DFT results

crystal & case & functional & remark & result \\
\hline
α-cristobalite SiO2(101) with 4.9 single silanols per nm² & reaction O-H* + MoCl5 → O-MoCl4* + HCl (first ligand exchange), 1.63 nm² cell & transition-state theory on rev-vdW-DF2//r2SCAN+rVV10 & r2SCAN+rVV10 missed its lab check on barriers & log10 of the rate constant of crossing the barrier in s⁻¹ (from the adsorbed state, 300 °C) 7.7; log10 of the rate constant of crossing the barrier in s⁻¹ (from the adsorbed state, 400 °C) 8.3 \\
glassy InGaZnO4 & O atom (neighbours Zn at 1.92 Å (which has 4 O), In at 2.06 Å (5 O), In at 2.18 Å (6 O); 2.48 Å from the defect) at interstitial H (charge 0; as H on metal; nearest metals Zn at 1.7 Å, Zn at 1.8 Å, In at 2.4 Å, Zn at 2.5 Å and In at 3.2 Å) & HSE06 on r2SCAN geometries & a learned potential made the glass; this form is never the stable one in HSE06 & isotropic ¹⁷O hyperfine coupling -15.3 MHz; principal ¹⁷O hyperfine value (smallest in size) 3.0 MHz; principal ¹⁷O hyperfine value (middle in size) 3.6 MHz; principal ¹⁷O hyperfine value (largest in size) -52.4 MHz \\
Mo (110), bare & MoCl5 adsorbed on a full inhibitor layer of acetylacetone (enol) (bound by Hacac → C5H7O2* + ½ H2; 3.3 per nm²), simulation cell cross-section 1.54 nm² & rev-vdW-DF2//r2SCAN+rVV10 & not checked against measurements; the adsorbed precursor is ionized, so this holds only at about one per cell & molecular adsorption energy (negative if bound) -1.47 eV \\
substitutional W at a lattice site 3.9 Å below the stepped Ru(10-15) surface & - & BEEF-vdW on rescaled rev-vdW-DF2 geometries & the same calculation in rev-vdW-DF2 missed its lab check on pure metals & substitution energy (W taken from solid W, Ru returned to solid Ru) -0.34 eV \\
polar o-phase (Pca21) HfO2 (010) film with 6 layers of metal ions and vacuum on both sides & polar axis: c, in-plane lattice: relaxed, reference area: as cut, adsorbates: none & r2SCAN+rVV10 & not checked against measurements & lower principal in-plane strain from the bulk's lattice (positive if tensile) -0.69 %; higher principal in-plane strain from the bulk's lattice (positive if tensile) 1.06 %; energy gained by relaxing the in-plane lattice 4.4 meV per cation \\
amorphous indium zinc oxide with an atomic In:Zn ratio of 1:5 & O atom (neighbours Zn at 1.95 Å (which has 3 O), Zn at 2.00 Å (4 O), Zn at 2.02 Å (3 O), Zn at 2.06 Å (4 O); 2.53 Å from the defect) at an O vacancy (charge +1; the missing O was bonded to 1 In and 3 Zn; nearest metals Zn at 1.3 Å, Zn at 1.7 Å, Zn at 2.3 Å, In at 2.6 Å and Zn at 3.3 Å) & HSE06 on r2SCAN geometries & not checked against measurements; a learned potential made the glass; it may ionize in a larger cell; this form is never the stable one in HSE06 & isotropic ¹⁷O hyperfine coupling -74.4 MHz; principal ¹⁷O hyperfine value (smallest in size) -63.1 MHz; principal ¹⁷O hyperfine value (middle in size) -64.0 MHz; principal ¹⁷O hyperfine value (largest in size) -96.1 MHz \\
bare Ge(100) in the p(2×2) buckled-dimer reconstruction & Cl atom (bonded to Mo) of intact adsorbed MoO2Cl2, θ = 0.78 nm⁻² & r2SCAN on r2SCAN+rVV10 geometries & less sure, as electrons probably drifted into a level that the hole pulls down & Bader charge of Cl (with the core hole, counting its charge) 0.10 e; adsorbate's gain of Bader electrons with the core hole (which overstates the charge transfer) 0.50 \\
ZrO2 (polar orthorhombic Pca2₁) doped with Mg on 3.12% of the cation sublattice and charge-balanced by vacancies on 1.56% of O sites & biaxially strained (+2%) (111) film, single Zr31MgO63 SQS, coherent polarization reversal, O-crossing path through Pbcm (cation planes traversed) & DFT (LDA) & the same calculation in r2SCAN+rVV10 missed its lab check; real films switch at far lower fields & intrinsic coercive field from the path's steepest slope (forward) 16.7 MV/cm; intrinsic coercive field from the path's steepest slope (backward) 15.1 MV/cm \\
amorphous Si3N4 with surface densities of 4.3 NH2 and 4.3 NH per nm² & reaction [C5H7O2]* + Hf(OiPr)4 → OiPr* + [C5H7O2]Hf(OiPr)3 (Hf(OiPr)4 = tetraisopropoxohafnium) at a full inhibitor layer of acetylacetone (enol) (bound by Hacac + NH2* → C5H7O2* + NH3; 3.4 per nm²), simulation cell cross-section 1.16 nm² & ωB97M-V//r2SCAN+rVV10 & not checked against measurements; crowded by its periodic images; from a constrained structure, not a true saddle; its edge-sharing tetrahedra may be unusually reactive; one patch of a glass that a learned potential made; the slab has a lower form & activation barrier (from the adsorbed state) 5.43 eV \\
bare (110) face of RuAl & surface Al atom (bonded to 6 Ru and 3 Al, and to F of the adsorbate; 0.1 Å above the adsorbate-free surface's top heavy atom) beside adsorbed atomic F, θ = 1.00 nm⁻² & PBEsol ΔSCF on r2SCAN+rVV10 geometries & its lab check passed, but had no case like this & core-level Al 2p3/2 binding-energy shift (relative to the substrate's own line) 0.67 eV \\